We ran r²SCAN on Fe2Mg2Y5 [#64] and found that its mean Bader basin volume (Y) is 21.6 Å³, its mean Bader basin volume (Mg) is 35.9 Å³ and its mean Bader basin volume (Fe) is 29.1 Å³.

We ran r²SCAN on CLa3Tl [#221] and found that its mean Bader basin volume (La) is 25.7 Å³, its mean Bader basin volume (Tl) is 48.7 Å³ and its mean Bader basin volume (C) is 18.3 Å³.

We ran r2SCAN+rVV10 on CsGdHgTe3 [#63] and found that its mean Bader basin volume (Cs) is 38.9 Å³, its mean Bader basin volume (Gd) is 18.9 Å³, its mean Bader basin volume (Hg) is 26.7 Å³ and its mean Bader basin volume (Te) is 45.8 Å³.

We ran r2SCAN+U on Ba3Mn2O9Sc [#164] and found that its mean Bader basin volume (Ba) is 20.3 Å³, its mean Bader basin volume (Mn) is 6.8 Å³, its mean Bader basin volume (Sc) is 8.3 Å³ and its mean Bader basin volume (O) is 12.1 Å³.